{"formula": "gas-phase reaction RuOF3 → RuOF2 + F", "xc": "ωB97M-V//PBE0-D3(BJ)", "remark": "not checked against measurements; a ground state's spin is unsure", "ΔH_r(T = 298 K) [kJ mol⁻¹]": 285.4}
{"formula": "gas-phase reaction CH3CH(CH3)OH → CH3CHCH2 + H2O", "xc": "rev-vdW-DF2//PBE0-D3(BJ)", "remark": "not checked against measurements", "ΔH_r(T = 298 K) [kJ mol⁻¹]": 55.6}
{"formula": "gas-phase reaction WOCl4 + NH3 → WOCl3(NH2) + HCl", "xc": "CCSD(T)//PBE0-D3(BJ)", "remark": "not checked against measurements", "298 K reaction enthalpy [kJ mol⁻¹]": 16.5}
{"formula": "gas-phase reaction Al(MeCp)(CH3)2 → AlH(CH3)2 + cyclo[C(CH2)CHCHCHCH]", "xc": "r2SCAN+rVV10//PBE0-D3(BJ)", "remark": "the same calculation in ωB97M-V missed its lab check", "ΔH_r(T = 298 K) [kJ mol⁻¹]": 204.3}